yttrium monobismuthide (YBi) (space group Pm3̄m), at the lattice parameters of ScBi by r²SCAN (remark: doubtful) → average Fermi velocity 3.480 10⁵ m/s
L12 TiPt3 (space group Pm-3m), +1% uniaxial strain along [001] by r²SCAN → average Fermi velocity 2.677 10⁵ m/s, strain energy Es 0.971 meV atom⁻¹, applied uniaxial stress (σ > 0 for tension) 2.255 GPa
Bi₂PS (space group R3̄m), at the lattice parameters of Bi₂AsS by r²SCAN → average Fermi velocity 7.990 10⁵ m/s
CuAg (space group Pmma) by r2SCAN-L (remark: doubtful) → average Fermi velocity 9.798 10⁵ m/s
HfPo (space group P6₃/mmc) by PBEsol+SOC → average Fermi velocity 2.174 10⁵ m/s
aluminium arsenide (AlAs) (space group Cmcm) by WC (remark: doubtful) → average Fermi velocity 5.799 10⁵ m/s
Hf₂InN (space group R3̄m) by HSE06 (remark: doubtful) → average Fermi velocity 5.656 10⁵ m/s
palladium monoselenide (PdSe) (space group P6₃/mmc) by LDA (remark: doubtful) → average Fermi velocity 4.951 10⁵ m/s
PtVGeSi (space group P4mm) by LDA (remark: doubtful) → average Fermi velocity 3.310 10⁵ m/s
ZrTe2 (space group R-3m) by r²SCAN → average Fermi velocity 4.305 10⁵ m/s
NaDyO₂ (space group R3̄m) by GGA-PBEsol → average Fermi velocity 0.500 10⁵ m/s, near-EF spin polarization -100 %, maximum local spin moment 4.811 μB
WC (space group Fm-3m) by BLYP (remark: doubtful) → average Fermi velocity 6.705 10⁵ m/s
anti-CdI2-type ditantalum carbide, under biaxial strain of -1.5% in the (101̄0) plane by r²SCAN (remark: doubtful) → average Fermi velocity 4.538 10⁵ m/s
TaW₂Cu (space group Fm3̄m) by BEEF-vdW (remark: doubtful) → average Fermi velocity 2.247 10⁵ m/s
TaRh (space group P4/nmm) by HSEsol (remark: doubtful) → average Fermi velocity 4.937 10⁵ m/s
ZrIr₂Co (space group P4/mmm), -3.6% biaxial (100) strain at constant perpendicular cell length by WC → average Fermi velocity 4.304 10⁵ m/s
Mn₂PtIn (space group F4̄3m), at the lattice parameters of Mn₂CoIn by GGA-PBEsol → average Fermi velocity 2.882 10⁵ m/s, near-EF spin polarization -21.52 %, maximum local spin moment 3.178 μB
AuAg (space group P4/nmm) by HSE06 (remark: doubtful) → average Fermi velocity 11.60 10⁵ m/s
CdSbAs (space group P3m1) by MS0 (remark: doubtful) → average Fermi velocity 8.857 10⁵ m/s
ZnBi2 (space group P-3m1) by GGA-PBEsol → average Fermi velocity 7.902 10⁵ m/s
VHg (space group P2₁/m) by GGA-PBEsol → average Fermi velocity 2.756 10⁵ m/s
BaGe2 (space group P6/mmm) by r²SCAN (remark: doubtful) → average Fermi velocity 5.113 10⁵ m/s
InBi₂ (space group P6/mmm), -0.8% [11̄00] uniaxial strain by rev-vdW-DF2 (remark: doubtful) → average Fermi velocity 10.15 10⁵ m/s
BaSrIrMg (space group R3m), under biaxial strain of -1.2% in the (0001) plane by r²SCAN (remark: doubtful) → average Fermi velocity 3.352 10⁵ m/s
WAgCoCu (space group F4̄3m) by r²SCAN → average Fermi velocity 3.245 10⁵ m/s, near-EF spin polarization -42.44 %
RuIr (space group P3̄m1), under biaxial strain of -3% in the (0001) plane by WC → average Fermi velocity 5.335 10⁵ m/s
Ti₃Si (space group Fm3̄m) by LDA (VWN) → average Fermi velocity 1.692 10⁵ m/s
Sc₂OsNi (space group P4/mmm) by HSEsol → average Fermi velocity 5.864 10⁵ m/s, Hill-averaged shear modulus GH 75.94 GPa, Young's modulus (Voigt–Reuss–Hill average) 194.5 GPa, elastic constant C11 285.2 GPa, elastic constant C12 85.28 GPa, elastic constant C13 82.52 GPa
NbAu₂ (space group P6/mmm), under biaxial strain of -3% in the (112̄0) plane by vdW-DF3-opt2 (remark: doubtful) → average Fermi velocity 5.601 10⁵ m/s
AmP (space group Fm-3m) by GGA-PBEsol → average Fermi velocity 1.641 10⁵ m/s, near-EF spin polarization 98.67 %, maximum local spin moment 5.738 μB
PdAg (space group Pmmn) by LDA → average Fermi velocity 3.975 10⁵ m/s
CoNiAl₂ (space group Fm3̄m) by r²SCAN (remark: doubtful) → average Fermi velocity 8.620 10⁵ m/s